Computed values

With HISS, we obtain for an O dangling bond (backed by one Si) with added H near the interface of SiO2 on Si(111) (4.2 Å into the amorphous SiO2 from interface 1) (remark: one site in one model; shallow levels aren't counted; a lower structure may be missing) a stable charge across the gap of Si of 0.00 e.